crystal & space group & case & theory & result & experimental value \\
\hline
Ga4AlSb5 & R3m & electrons & HSE06 with spin–orbit coupling & Seebeck coefficient at 600 K and a carrier concentration of 1e+18 cm⁻³ -408 μV/K; Seebeck coefficient at 600 K and a carrier concentration of 1e+19 cm⁻³ -265 μV/K; Seebeck coefficient at 600 K and a carrier concentration of 1e+20 cm⁻³ -141 μV/K & - \\
Cu2HgSiTe3S & Cm & electrons & HSE06 with spin–orbit coupling & Seebeck coefficient at 900 K and a carrier concentration of 1e+18 cm⁻³ -415 μV/K; Seebeck coefficient at 900 K and a carrier concentration of 1e+19 cm⁻³ -281 μV/K; Seebeck coefficient at 900 K and a carrier concentration of 1e+20 cm⁻³ -132 μV/K & - \\
Ba$_5$FO$_{12}$V$_3$ & P6$_3$/m & - & r²SCAN & square root of the c-axis mean-square displacement (MSD) of Ba at 298 K 0.091 Å; u$_{rms}$,⊥c(Ba, 298 K) 0.101 Å; square root of the c-axis mean-square displacement (MSD) of V at 298 K 0.083 Å; u$_{rms}$,⊥c(V, 298 K) 0.083 Å; square root of the c-axis mean-square displacement (MSD) of O at 298 K 0.115 Å; u$_{rms}$,⊥c(O, 298 K) 0.124 Å & - \\
Cs$_4$O$_4$Sn & P2$_1$/c & - & r2SCAN and r2SCAN+rVV10 & static dielectric constant 10 & - \\
2H-CrS2 & P63/mmc & - & HSE06 & high-frequency dielectric constant 19.6; refractive index (RI) 4.43; double refraction 2.707; sub-bandgap reflectance 0.399; optical polarizability 10.5 Å³ per formula unit & - \\
Ca2Ag3RuO6 & C2/m & - & r²SCAN & root-mean-square displacement of ruthenium atoms along a at 298 K 0.068 Å; square root of the b-axis mean-square displacement of Ru at 298 K 0.070 Å; square root of the c-axis mean-square displacement (MSD) of Ru at 298 K 0.068 Å; root-mean-square displacement of oxygen atoms along a at 298 K 0.093 Å; square root of the b-axis mean-square displacement of O at 298 K 0.093 Å; square root of the c-axis mean-square displacement (MSD) of O at 298 K 0.084 Å & - \\
CuGdO$_2$ & R-3m & at 600 K & r²SCAN & lattice thermal conductivity κ$_L$ 7.3 W m-1 K-1; κ$_L$ (isotopically pure) 7.4 W m-1 K-1; κ$_{lat}$ (grain size 100 nm) 4.3 W m-1 K-1; lattice thermal diffusivity (D$_{lat}$) 3.0 mm²/s; volumetric heat capacity at constant volume 2.45 MJ/(m³ K); C$_v$-weighted anharmonic phonon linewidth as % of frequency 6.2 & - \\
Cr$_2$O$_7$Rb$_2$ & C2/c & - & HSE06 & high-frequency dielectric constant 2.70; refractive index (RI) 1.64; double refraction 0.079; sub-bandgap reflectance 0.059; optical polarizability 16.9 Å³ per formula unit & Cr2O7Rb2 (phase not stated): refractive index = 1.824 (at 589 nm, greatest principal value) \\